Calculated properties

PBEsol ΔSCF on r²SCAN+rVV10 geometries gives a surface C atom (bonded to 3 H, and to C of the adsorbate; 1.4 Å below the adsorbate-free surface's top heavy atom) beside reacted HCOOH (turned into C2H5O2 (with CH3 from the slab, on Si)) on trimethylsilylated α-cristobalite SiO2(101) (2.4 OSiMe3/nm², 2.4 OH/nm²) (coverage 0.61 per nm²) (remark: its lab check passed, but had no case like this; one of several forms of this termination; other products may be lower) a C 1s binding energy (referenced to the vacuum level of the adsorbate-free surface, calibrated to one measured line) of 289.40 eV.